Computed values

Bi(0001)/tetragonal zirconia-structured HfO2(001) stack by r2SCAN+rVV10 (remark: this method failed a lab check: a work of adhesion's change between two substrates) → W_sep 0.38 J m-2, effective work of adhesion min(W_sep, 2γ_metal) 0.38 J m-2